When C12H14N2NiO8 (P-1) is calculated with r²SCAN+rVV10, the effective density of valence states at 300 K is 6.9e+20 per cm³, the distance to the next valence band of its spin is 0.00 eV and the distance to the valence top of the other spin is 0.27 eV.
When RbAgPuS3 (P21/m) is calculated with r²SCAN+rVV10, the effective density of valence states at 300 K is 9.4e+19 per cm³, the distance to the next valence band of its spin is 0.01 eV and the distance to the valence top of the other spin is 0.09 eV.
When NiMg7Si4O16 (P-1) is calculated with r²SCAN+U, the effective density of valence states at 300 K is 3.2e+20 per cm³, the distance to the next valence band of its spin is 0.29 eV and the distance to the valence top of the other spin is 0.50 eV.
When PuTlNaBr6 (P-31c) is calculated with r²SCAN+rVV10, the effective density of valence states at 300 K is 1.3e+19 per cm³, the distance to the next valence band of its spin is 0.21 eV and the distance to the valence top of the other spin is 0.13 eV.